Co3Pt2Ni3 (P-4m2) (biaxial ε∥ = -0.8%, (001) plane) was studied in EAM (force field), where its volume equals 12 Å³/atom.